Calculated properties

Q: What does WC give for As2BaMg2O8 [R-3, No. 148]?
A: The calculated direct band gap is 3.798 eV.

Task: estimate the r²SCAN+D3(BJ)-ATM result for C3Cd2N6Zn [C2/m, No. 12] (+2% (010) biaxial strain).
Answer: V/N 12.4 Å³ per atom

Q: What does r²SCAN+D3(BJ) give for CaMgBiI [R-3m]?
A: The directionally averaged hole effective mass (harmonic mean) is 0.351 m0.

Q: What does r2SCAN give for AgLaSn [F-43m, No. 216]?
A: The Poisson's ratio νH in the Hill approximation is 0.308, the longitudinal wave velocity of the polycrystalline aggregate is 3.831 km/s, the transverse elastic wave velocity in the polycrystal is 2.018 km/s and the θD from elastic constants is 220.4 K.

Task: estimate the r2SCAN result for Rh3RuSn8 [P422, No. 89].
Answer: mean density of states in a window of roughly ±0.4 eV centred on EF 0.381 states/eV per atom and highest Γ-point phonon frequency of the simulation cell 238.7 cm^-1

Q: What does GFN1-xTB (tight binding) give for Bi2Se2Te [R3m, No. 160]?
A: The total-energy difference E − E_R-3m is -3.18 meV atom⁻¹.

Q: What does r2SCAN give for GeMg2O4 [Imma, No. 74] (+1% strain applied along the [001] axis)?
A: The ΔE vs. the undeformed cell is 0.607 meV atom⁻¹ and the uniaxial stress σ (positive in tension) is 1.887 GPa.

Task: estimate the HSE06 result for CsI3K2 [P-3m1, No. 164] (using the RbK2I3 cell parameters).
Answer: calculated electronic band gap 4.94 eV